Calculated properties

PET-MAD-S 1.6 (machine-learned potential) gives InAgLa2Sb4 (P-4m2) (under 6 GPa pressure) an average volume per atom of 25.3 Å³ per atom.

PET-OMat-S (machine-learned potential) gives ordered Mg0.25Zn0.75O (P3m1) (under biaxial strain of -0.8% in the (0001) plane) an energy difference ΔE with respect to the unstrained lattice of 0.980 meV/atom and a mean biaxial stress (tension positive) of -1.597 GPa.